When orthorhombic K3F2Br (space group Immm, No. 71) is calculated with SG4, the lowest Γ-point phonon frequency excluding acoustic modes (imaginary reported as negative) is 46.63 1/cm, the average high-frequency dielectric constant is 2.211 and the orientationally averaged refractive index in the long-wavelength limit is 1.487.

We ran SevenNet-0 (machine-learned potential) on rhombohedral Ga5N2As2Sb (space group R3m, No. 160) (+1% biaxial strain parallel to (0001)) and found that its lowest Γ-point phonon frequency excluding acoustic modes (imaginary reported as negative) is 29.64 1/cm.

When trigonal ordered Cd0.375Hg0.25Zn0.375S (space group P3m1, No. 156) is calculated with DFT-PBEsol, the lowest Γ-point phonon frequency excluding acoustic modes (imaginary reported as negative) is 17.79 1/cm.

We ran rVV10 on rhombohedral Hf2TiSe6 (space group R-3, No. 148) and found that its lowest Γ-point phonon frequency excluding acoustic modes (imaginary reported as negative) is 52.19 1/cm.

We ran DFT-PBEsol on orthorhombic ZrTa2NbB4 (space group Pmm2, No. 25) and found that its lowest Γ-point phonon frequency excluding acoustic modes (imaginary reported as negative) is 122.8 1/cm, its electron-phonon coupling constant λ is 0.230 and its electronic MFP λ_e (T = 300 K) is 13.14 nm.

When TaNbCu3Al3 (space group P4mm) (+3% biaxial strain in the (001) plane, other dimensions held) is calculated with DFT-HSE06, the lowest Γ-point phonon frequency excluding acoustic modes (imaginary reported as negative) is 102.0 1/cm.

We ran DFT-r2SCAN on TaNO (space group I41md) (-4.5% biaxial strain in the (001) plane) and found that its lowest Γ-point phonon frequency excluding acoustic modes (imaginary reported as negative) is 96.41 1/cm.

When tetragonal CaIrNiSi2 (space group I-4m2, No. 119) is calculated with PET-OMat-S (machine-learned potential), the lowest Γ-point phonon frequency excluding acoustic modes (imaginary reported as negative) is 152.8 1/cm.

When orthorhombic BaPtInSn2 (space group Imm2, No. 44) (+1.6% biaxial strain in (001), no Poisson relaxation) is calculated with PET-OMAD-S (machine-learned potential), the lowest Γ-point phonon frequency excluding acoustic modes (imaginary reported as negative) is 49.19 1/cm.

We ran DFT-PBEsol on rhombohedral ordered Mg0.25Cd0.25Zn0.5Se (space group R3m, No. 160) and found that its lowest Γ-point phonon frequency excluding acoustic modes (imaginary reported as negative) is 32.18 1/cm.

When monoclinic Cu2ZnSnSe3Te (space group Cm, No. 8) is calculated with DFT-PBEsol, the lowest Γ-point phonon frequency excluding acoustic modes (imaginary reported as negative) is 53.33 1/cm.

When monoclinic lead zirconate (space group P2_1/m, No. 11) (pressurized to 4 GPa) is calculated with DFT-PBEsol, the lowest Γ-point phonon frequency excluding acoustic modes (imaginary reported as negative) is 52.81 1/cm, the average high-frequency dielectric constant is 6.589 and the orientationally averaged refractive index in the long-wavelength limit is 2.567. Measurements on PbZrO3 (Pbam) at ambient pressure find an electronic permittivity of 4.8 and a refractive index of 2.16 (at 589 nm, least principal value).

When BaZnAl3 (space group I4mm) is calculated with DFT-PBEsol, the lowest Γ-point phonon frequency excluding acoustic modes (imaginary reported as negative) is 103.3 1/cm, the e-ph resistivity at 300 K (I ∥ ab) is 16.01 μΩ-cm, the 300 K lattice-scattering resistivity along c is 30.52 μΩ-cm, the electron-phonon coupling constant λ is 0.352 and the electronic MFP λ_e (T = 300 K) is 10.21 nm.

When Ca2BiSb2 (space group Immm) (-1.2% biaxial strain in the (100) plane) is calculated with rev-vdW-DF2, the lowest Γ-point phonon frequency excluding acoustic modes (imaginary reported as negative) is 40.01 1/cm.

We ran DFT-r2SCAN on L12 Fe3Ge (+0.8% biaxial strain parallel to (001)) and found that its lowest Γ-point phonon frequency excluding acoustic modes (imaginary reported as negative) is 190.0 1/cm.

When K4ZnSb2 (space group R-3m) (-2% biaxial strain in the (10-10) plane) is calculated with DFT-PBEsol, the lowest Γ-point phonon frequency excluding acoustic modes (imaginary reported as negative) is 20.97 1/cm.